Calculated properties

formula	symmetry	method	fluorine 2p occupation number per atom	barycentre of the filled part of the F 2p band referenced to the valence band edge E_v [eV]
PbH2F6	#15	r²SCAN+rVV10	5.5	-1.44